Relaxed structures from a DFT study of NiCp(NO) adsorbed on Ni-terminated δ-Ni2Si(100) (axes b < a < c) precovered with 13.4 Si per nm²

They can include metastable forms and reference structures, such as a clean host or a free molecule. Learned potentials proposed many of the starting structures, and made any amorphous part.

A slab (C5H5NNi49OSi38), relaxed in rev-vdW-DF2 with the first 32 atoms held:
99
Lattice="10.2355 0 0 -0.551 10.2207 0 0 0 25" pbc="T T F"
Ni 0.311 1.679 6
Ni 7.85 4.234 6
Ni 5.154 6.789 6
Ni 2.457 9.344 6
Ni 4.737 0.949 6.646
Ni 2.041 3.504 6.646
Ni 9.58 6.059 6.646
Ni 6.883 8.614 6.646
Si 9.008 0.055 6.872
Si 6.311 2.61 6.872
Si 3.615 5.165 6.872
Si 0.918 7.72 6.872
Si 2.542 1.332 7.232
Si -0.155 3.887 7.232
Si 7.384 6.443 7.232
Si 4.687 8.998 7.232
Ni 8.507 2.226 7.459
Ni 5.81 4.782 7.459
Ni 3.114 7.337 7.459
Ni 0.417 9.892 7.459
Ni 6.777 0.401 8.104
Ni 4.081 2.956 8.104
Ni 1.384 5.511 8.104
Ni 8.923 8.067 8.104
Ni 0.762 2.154 8.508
Ni 8.3 4.709 8.508
Ni 5.604 7.264 8.508
Ni 2.907 9.819 8.508
Ni 9.268 0.329 9.154
Ni 6.571 2.884 9.154
Ni 3.874 5.439 9.154
Ni 1.178 7.994 9.154
Si 4.998 1.218 9.286
Si 2.303 3.783 9.317
Si 9.849 6.335 9.323
Si 7.15 8.888 9.321
Si 8.76 2.508 9.739
Si 6.062 5.088 9.678
Si 3.379 7.604 9.71
Si 0.688 10.162 9.697
Ni 2.81 1.609 9.909
Ni 0.113 4.165 9.929
Ni 7.659 6.729 9.921
Ni 4.941 9.249 9.918
Ni 7.205 0.845 10.558
Ni 4.558 3.504 10.642
Ni 1.881 6.028 10.657
Ni 9.444 8.57 10.697
Ni 0.309 1.619 11.032
Ni 7.739 4.269 11.041
Ni 2.376 9.248 11.092
Ni 5.071 6.699 11.171
Ni 4.704 0.9 11.548
Ni 2.016 3.46 11.596
Ni 9.576 6.031 11.593
Ni 6.967 8.552 11.611
Si 8.987 0.062 11.943
Si 6.212 2.557 11.922
Si 3.566 5.101 12.035
Si 2.492 1.279 12.136
Si 7.328 6.337 12.146
Si 0.874 7.646 12.059
Si -0.188 3.83 12.189
Si 4.729 8.933 12.167
Ni 8.417 2.256 12.285
Ni 3.122 7.388 12.73
Ni 0.379 9.915 12.659
Ni 5.825 4.729 12.787
Ni 6.784 0.324 13.013
Ni 1.359 5.47 13.1
Ni 3.991 2.872 13.174
Ni 8.773 7.707 13.342
Si 2.488 9.405 13.691
Si 7.771 3.885 13.912
Si 5.011 6.612 13.947
Si 1.845 3.17 14.03
Si 4.717 0.868 14.059
Si 9.483 5.643 14.122
Si 6.67 8.431 14.078
Si 0.421 1.196 14.441
Si 8.261 1.599 14.534
Si -0.205 8.892 14.695
Si 2.699 6.503 14.833
Si 5.159 4 14.882
N 1.564 8.894 15.183
Si 6.608 0.136 15.445
Si 1.155 4.871 15.525
O 2.165 7.768 15.887
Ni 0.658 10.204 16.285
H 0.049 2.39 17.237
H 2.761 2.244 17.256
C 0.642 1.526 17.529
C 2.075 1.461 17.569
C 0.123 0.282 18.043
H 9.306 0.031 18.146
C 2.426 0.173 18.052
H 2.886 9.999 18.124
C 0.677 9.671 18.365
H 0.63 8.653 18.74

A slab (C5H5NNi49OSi38), relaxed in rev-vdW-DF2 with the first 32 atoms held:
99
Lattice="10.2355 0 0 -0.551 10.2207 0 0 0 25" pbc="T T F"
Ni 0.311 1.679 6
Ni 7.85 4.234 6
Ni 5.154 6.789 6
Ni 2.457 9.344 6
Ni 4.737 0.949 6.646
Ni 2.041 3.504 6.646
Ni 9.58 6.059 6.646
Ni 6.883 8.614 6.646
Si 9.008 0.055 6.872
Si 6.311 2.61 6.872
Si 3.615 5.165 6.872
Si 0.918 7.72 6.872
Si 2.542 1.332 7.232
Si -0.155 3.887 7.232
Si 7.384 6.443 7.232
Si 4.687 8.998 7.232
Ni 8.507 2.226 7.459
Ni 5.81 4.782 7.459
Ni 3.114 7.337 7.459
Ni 0.417 9.892 7.459
Ni 6.777 0.401 8.104
Ni 4.081 2.956 8.104
Ni 1.384 5.511 8.104
Ni 8.923 8.067 8.104
Ni 0.762 2.154 8.508
Ni 8.3 4.709 8.508
Ni 5.604 7.264 8.508
Ni 2.907 9.819 8.508
Ni 9.268 0.329 9.154
Ni 6.571 2.884 9.154
Ni 3.874 5.439 9.154
Ni 1.178 7.994 9.154
Si 5.009 1.223 9.301
Si 2.305 3.789 9.314
Si 9.852 6.336 9.294
Si 7.145 8.901 9.307
Si 8.779 2.501 9.685
Si 6.07 5.047 9.734
Si 3.368 7.622 9.688
Si 0.679 10.17 9.702
Ni 2.803 1.606 9.895
Ni 0.109 4.158 9.933
Ni 7.65 6.726 9.877
Ni 4.948 9.266 9.923
Ni 7.254 0.938 10.645
Ni 4.561 3.424 10.632
Ni 1.861 6.053 10.656
Ni 9.438 8.582 10.675
Ni 7.785 4.072 11.127
Ni 5.024 6.729 11.091
Ni 2.329 9.214 11.117
Ni 0.17 1.55 11.179
Ni 9.505 6.027 11.537
Ni 4.693 0.888 11.56
Ni 1.998 3.407 11.574
Ni 6.837 8.518 11.558
Si 3.512 5.071 11.962
Si 8.348 10.172 11.982
Si 2.492 1.224 12.111
Si 6.227 2.505 12.084
Si 7.303 6.332 12.084
Si 0.821 7.624 12.108
Si 9.989 3.82 12.167
Si 4.598 8.906 12.164
Ni 5.75 4.757 12.518
Ni 8.444 2.214 12.848
Ni 3.091 7.29 12.755
Ni 0.406 9.839 12.788
Ni 1.241 5.405 13.03
Ni 6.689 0.234 13.054
Ni 3.989 2.842 13.201
Ni 8.753 7.881 13.172
Si 0.302 1.639 13.691
Si 7.607 4.115 13.866
Si 4.976 6.511 13.867
Si 2.362 9.285 13.851
Si 4.588 0.784 14.05
Si 1.926 3.38 14.078
Si 9.384 5.834 14.06
Si 6.628 8.334 14.058
Si 8.291 0.859 14.703
Si 5.251 4.159 14.775
Si 9.457 9.398 14.784
Si 2.479 6.758 14.922
N 1.861 8.446 15.389
Si 0.987 5.063 15.52
Si 5.761 10.128 15.529
O 3.156 7.872 16.039
Ni 0.469 8.931 16.518
H 8.201 9.467 17.675
H 0.45 1.135 17.95
C 9.247 9.276 17.909
C 0.583 0.064 18.085
H 9.3 7.04 18.195
C -0.417 7.995 18.219
C 1.23 9.618 18.416
C 0.955 8.204 18.482
H 2.206 10.078 18.557
H 1.697 7.431 18.67

A slab (C5H5NNi49OSi38), relaxed in rev-vdW-DF2 with the first 32 atoms held:
99
Lattice="10.2355 0 0 -0.551 10.2207 0 0 0 25" pbc="T T F"
Ni 0.311 1.679 6
Ni 7.85 4.234 6
Ni 5.154 6.789 6
Ni 2.457 9.344 6
Ni 4.737 0.949 6.646
Ni 2.041 3.504 6.646
Ni 9.58 6.059 6.646
Ni 6.883 8.614 6.646
Si 9.008 0.055 6.872
Si 6.311 2.61 6.872
Si 3.615 5.165 6.872
Si 0.918 7.72 6.872
Si 2.542 1.332 7.232
Si -0.155 3.887 7.232
Si 7.384 6.443 7.232
Si 4.687 8.998 7.232
Ni 8.507 2.226 7.459
Ni 5.81 4.782 7.459
Ni 3.114 7.337 7.459
Ni 0.417 9.892 7.459
Ni 6.777 0.401 8.104
Ni 4.081 2.956 8.104
Ni 1.384 5.511 8.104
Ni 8.923 8.067 8.104
Ni 0.762 2.154 8.508
Ni 8.3 4.709 8.508
Ni 5.604 7.264 8.508
Ni 2.907 9.819 8.508
Ni 9.268 0.329 9.154
Ni 6.571 2.884 9.154
Ni 3.874 5.439 9.154
Ni 1.178 7.994 9.154
Si 4.996 1.227 9.31
Si 2.305 3.776 9.308
Si 9.847 6.331 9.281
Si 7.145 8.896 9.306
Si 8.759 2.498 9.749
Si 6.066 5.071 9.68
Si 3.37 7.615 9.719
Si 0.687 10.166 9.68
Ni 2.802 1.603 9.933
Ni 0.105 4.152 9.926
Ni 7.653 6.727 9.901
Ni 4.938 9.265 9.919
Ni 7.208 0.879 10.594
Ni 1.873 6.015 10.626
Ni 4.581 3.474 10.656
Ni 9.431 8.595 10.661
Ni 0.298 1.56 11.086
Ni 7.714 4.218 11.089
Ni 5.067 6.679 11.138
Ni 2.34 9.271 11.105
Ni 9.58 6.026 11.532
Ni 4.668 0.931 11.582
Ni 2.013 3.449 11.564
Ni 6.852 8.557 11.566
Si 6.221 2.543 12.028
Si 3.563 5.066 12.007
Si 0.858 7.675 12.034
Si 8.382 10.188 11.985
Si 7.344 6.355 12.107
Si 2.457 1.225 12.177
Si -0.181 3.845 12.191
Si 4.64 8.989 12.168
Ni 8.493 2.212 12.362
Ni 3.102 7.377 12.659
Ni 5.82 4.724 12.807
Ni 0.331 9.907 12.826
Ni 6.732 0.361 13.053
Ni 1.361 5.453 13.052
Ni 8.819 7.904 13.132
Ni 3.901 2.798 13.202
Si 5.18 6.805 13.635
Si 7.759 3.991 13.847
Si 0.076 1.599 13.858
Si 9.386 5.841 13.987
Si 2.29 9.151 13.955
Si 4.569 0.71 14.08
Si 1.806 3.367 14.101
Si 6.822 8.545 14.115
Si 3.027 6.127 14.624
Si 8.066 1.756 14.697
Si 4.674 4.297 14.86
Si -0.282 8.85 14.936
N 1.373 8.458 15.26
Si 6.51 0.127 15.49
Si 0.88 5.215 15.474
O 8.965 9.307 16.059
Ni 2.028 7.072 16.406
H 4.728 7.239 17.447
H 3.144 9.415 17.625
C 3.683 7.251 17.747
C 2.854 8.393 17.861
H 3.206 5.073 18.031
C 2.873 6.108 18.049
C 1.54 7.972 18.291
C 1.562 6.57 18.433
H 0.675 8.62 18.408
H 0.728 5.939 18.73

A slab (C5H5NNi49OSi38), relaxed in rev-vdW-DF2 with the first 32 atoms held:
99
Lattice="10.2355 0 0 -0.551 10.2207 0 0 0 25" pbc="T T F"
Ni 0.311 1.679 6
Ni 7.85 4.234 6
Ni 5.154 6.789 6
Ni 2.457 9.344 6
Ni 4.737 0.949 6.646
Ni 2.041 3.504 6.646
Ni 9.58 6.059 6.646
Ni 6.883 8.614 6.646
Si 9.008 0.055 6.872
Si 6.311 2.61 6.872
Si 3.615 5.165 6.872
Si 0.918 7.72 6.872
Si 2.542 1.332 7.232
Si -0.155 3.887 7.232
Si 7.384 6.443 7.232
Si 4.687 8.998 7.232
Ni 8.507 2.226 7.459
Ni 5.81 4.782 7.459
Ni 3.114 7.337 7.459
Ni 0.417 9.892 7.459
Ni 6.777 0.401 8.104
Ni 4.081 2.956 8.104
Ni 1.384 5.511 8.104
Ni 8.923 8.067 8.104
Ni 0.762 2.154 8.508
Ni 8.3 4.709 8.508
Ni 5.604 7.264 8.508
Ni 2.907 9.819 8.508
Ni 9.268 0.329 9.154
Ni 6.571 2.884 9.154
Ni 3.874 5.439 9.154
Ni 1.178 7.994 9.154
Si 4.997 1.226 9.304
Si 2.307 3.785 9.321
Si 9.846 6.335 9.284
Si 7.14 8.896 9.31
Si 8.766 2.506 9.733
Si 6.067 5.067 9.692
Si 3.375 7.611 9.701
Si 0.695 10.162 9.678
Ni 2.806 1.614 9.911
Ni 0.11 4.165 9.918
Ni 7.646 6.728 9.905
Ni 4.94 9.265 9.923
Ni 7.194 0.91 10.598
Ni 4.582 3.469 10.669
Ni 1.874 6.031 10.652
Ni 9.449 8.555 10.657
Ni 0.305 1.565 11.07
Ni 7.718 4.166 11.122
Ni 2.365 9.247 11.079
Ni 5.03 6.677 11.165
Ni 9.561 6.053 11.546
Ni 4.665 0.924 11.581
Ni 1.983 3.443 11.585
Ni 6.834 8.547 11.59
Si 8.383 10.197 11.838
Si 3.544 5.056 12.012
Si 2.469 1.233 12.133
Si 6.223 2.525 12.059
Si 7.316 6.331 12.105
Si 0.871 7.665 12.08
Si 10.012 3.871 12.163
Si 4.607 8.979 12.165
Ni 8.534 2.167 12.447
Ni 0.386 9.875 12.747
Ni 5.81 4.699 12.811
Ni 3.091 7.372 12.753
Ni 6.71 0.357 13.064
Ni 1.336 5.424 13.078
Ni 3.899 2.794 13.207
Ni 8.77 7.909 13.164
Si 5.173 6.75 13.664
Si 7.763 4.002 13.847
Si 0.088 1.563 13.858
Si 9.383 5.848 14.002
Si 2.226 9.102 14.009
Si 4.522 0.701 14.068
Si 1.825 3.34 14.127
Si 6.753 8.545 14.096
Si 8 1.727 14.705
Si 3.02 6.055 14.652
Si 9.495 9.409 14.684
Si 4.694 4.26 14.89
N 1.461 8.361 15.421
Si 6.432 0.112 15.496
Si 0.853 5.166 15.506
O 0.33 9.125 15.974
Ni 2.077 6.949 16.492
H 4.819 6.636 17.366
C 3.814 6.818 17.739
H 3.65 9.046 17.723
C 3.205 8.078 17.944
H 3.003 4.738 18.002
C 2.846 5.812 18.068
C 1.869 7.859 18.439
C 1.657 6.467 18.544
H 1.136 8.636 18.637
H 0.748 5.975 18.877
